Simulation summary

At the harmonic transition-state theory on rev-vdW-DF2 level, the reaction HCl* → Cl* + H* on Al/Ir-terminated IrAl(110) precovered with 7.8 Cl per nm² (1.02 nm² cell) (remark: this method missed its lab check on clean surfaces' barriers; the layer rearranges into a higher form than its reference, and a lower one may exist; the barrier may be too high, as the path starts above the reactants' lowest state) shows a log10 of the reverse rate constant in s⁻¹ at 300 °C, per site at unit coverages of 6.8.

At the RPBE on r2SCAN+rVV10 geometries level, an MFM capacitor at V = 0 (film: Pca21 HfO2 (001), both electrodes: Mo (110)) (8 cation planes, bcc Mo electrodes strained to the film, abrupt interfaces, single domain, P relative to cubic fluorite, top interface with 1/2 O removed and 1/2 N added per outermost cation, P pointing toward the top interface) (remark: not checked against measurements) shows a shift in the top-electrode electron injection barrier, referenced to the stoichiometric interface of -0.79 eV.

According to r²SCAN, a Si vacancy with added H near the interface of SiO2 on 4H-SiC(11-20) (interface 1, depth 2.3 Å on the 4H-SiC side) (remark: one site in one model; shallow levels aren't counted; the passivant doesn't stay bonded at the defect; the defect moves or rebonds away from this site; its rebonding leaves an atom further out short of a bond; its depth differs with its charge) has an equilibrium charge state for E_F = E_VBM of 4H-SiC of 2 e and a stable charge q for a Fermi energy at the 4H-SiC conduction-band edge of -2 e.

According to HSE06 on r2SCAN+rVV10 geometries, Ba,Mo-codoped polar orthorhombic HfO2 (Pca2₁) with 6.25% Ba and 6.25% Mo on the cation sites (σ = 0, Hf28Ba2Mo2O64 SQS (one configuration), homogeneous P reversal through Pbcm, O anions traversing the metal planes) has a computed electronic band gap (at the transition state) of 2.88 eV.